DFT results

ZrTi3S8 [R-3m] | CAM-B3LYP (remark: doubtful: it includes the strain energy of another functional's geometry) | mixing enthalpy with respect to Fd-3m TiS2 and Fd-3m ZrS2 10.80 meV per atom
TiGaSi [Cmcm], +0.8% uniaxial strain parallel to [010] | r2SCAN+SOC | volume per atom 15.0 Å^3/atom
CdZn2S3 [P3m1], biaxially strained by +2.4% in the (11-20) plane | LDA | direction-averaged hole mass m_h (harmonic mean) 0.402 m0 | strain energy 9.685 meV per atom | average in-plane normal stress (+ tensile, − compressive) 3.202 GPa
HfZrO4 (hafnium zirconate) [P-4m2], at p = 5 GPa | r2SCAN (remark: without LO-TO splitting) | top zone-centre optical mode 683 cm-1
CdInAlSe3Te [P1] | r2SCAN (remark: without LO-TO splitting) | top zone-centre optical mode 356 cm-1
Y2In [P63/mmc], -1.2% uniaxial strain parallel to [1-100] | r2SCAN | near-Fermi-level density of states (DOS, window half-width ≈ 0.2 eV) 1.292 states/eV per atom | strain energy 0.657 meV per atom | axial stress under uniaxial loading (tensile positive) -0.665 GPa
BeInAlSeS3 [P1] | PBEsol | aggregate shear-wave velocity V_S 2.754 km s⁻¹ | θ_D from the mean sound velocity 329.2 K
Rb2LaYO4 [P2/m] | TASK (remark: doubtful) | electron effective mass m* 0.67 m0